crystal  system  method  energy of zero-point vibrations [eV]  min. harmonic vib. freq. [1/cm]  highest normal-mode frequency (harmonic) [1/cm]
gaseous Cu(NH2)2⁻  singlet, anion of: diamidocopper  ωB97X-D3(BJ)  1.301  158  3551